DFT results

Task: estimate the r2SCAN result for PrPdSi (praseodymium palladium silicide) (space group P2₁/c).
Answer: Pr-5d N(EF) per eV per Pr atom 0.49, Pd-4d N(EF) per eV per Pd atom 0.20 and Si-3p N(EF) per eV per Si atom 0.36

Task: estimate the r2SCAN result for the La-Ni-Cu-Zn compound LaNiCu₂Zn (space group Imm2).
Answer: La-5d N(EF) per eV per La atom 0.74, La-4f N(EF) per eV per La atom 0.087, Ni-3d N(EF) per eV per Ni atom 0.48, Cu-3d N(EF) per eV per Cu atom 0.10 and Zn-3d N(EF) per eV per Zn atom 0.009